Computed values

Within r2SCAN on HSE06 geometries, the C_Si–Mg_Si center in 4H-CSi (4H polytype, charge +1, spin 3/2, on the hexagonal site of Si and the quasi-cubic site of Si, about Cs symmetry, nucleus: Si with 4 C at 1.85 to 1.89 Å, 4.48 Å from the atom with the most spin, mean of 2 alike) is found to have a net spin on the atom (in its Voronoi cell) of 0.003 electrons.